Computed values

Q: What does r2SCANh give for Ti₅Zn₄SiO₁₆ in Cm?
A: The formation energy from the elements is -2.74 eV atom⁻¹.

Q: What does r2SCAN0 give for Ba11Sr4ScO16 in I4/mmm?
A: The atomic volume is 19.2 Å3/atom.

Q: What does the study of a defect in DD-RSH-CAM (with r2SCAN+rVV10's lattice and size correction) give for a substitutional selenium impurity at the silicon site (Se_Si) in SiS₂ (silicon disulfide) in P2₁/c?
A: The DD-RSH-CAM donor ionization energy is 3.54 eV, the DD-RSH-CAM acceptor transition level of the defect relative to the valence band maximum is 3.28 eV and the depth of the deepest CTL from the closest band edge (DD-RSH-CAM functional) is 1.73 eV.

Task: estimate the r2SCAN+rVV10 with the RPA's correction result for a neutral silver-site vacancy (V_Ag) in InZn₂AgTe₄ in I4̄2m.
Answer: RPA-corrected silver vacancy formation energy 0.82 eV

Q: What does the study of a defect (r2SCAN+rVV10, against HSE06's band edges) give for a substitutional tungsten impurity at the antimony site (W_Sb) in Sb₂Se₂S in R3̄m?
A: The defect formation enthalpy at mid-gap E_F under the growth conditions most favourable to the defect is 1.77 eV.

Task: estimate the r2SCAN meta-GGA result for SnTi₂N in P6₃/mmc.
Answer: bulk modulus B_0 141 GPa

Task: estimate the r2SCAN meta-GGA result for the (011) surface of orthorhombic NiGe in Pnma (slab: large).
Answer: H adsorption energy (r2SCAN) -0.19 eV, S adsorption energy (r2SCAN) -0.84 eV and difference in adsorption energies (H minus S) at the r²SCAN level 0.64 eV

Q: What does r2SCAN, against HSE06's band edges give for a substitutional lithium impurity at the magnesium site (Li_Mg) in Mg₂PN₃ in Cmc2₁?
A: The deepest defect level measured from the nearest band edge is 0.63 eV and the acceptor level above the VBM is 0.63 eV.

Q: What does the study of doping limits (r2SCAN+rVV10, against HSE06's band edges) give for GeAsSe in Pnna?
A: The VBM-referenced Fermi energy at the hole-doping limit is 0.41 eV.

Task: estimate the r2SCAN meta-GGA result for Ga₅Ag₁₃ in Pm.
Answer: density 9.59 g/cm³, ΔE vs. competing phases 1 meV per atom, cohesive energy E_c 2.87 eV atom⁻¹ and electronic DOS g(E_F) 0.23 per eV per atom

Task: estimate the r2SCAN+rVV10 result for the (331) surface of Er2CuAl in Fm-3m.
Answer: E_vac − E_F 3.50 eV

Q: What does r2SCAN meta-GGA give for Hf₇SiO₁₆ in P1?
A: The formation energy from the elements is -3.62 eV atom⁻¹.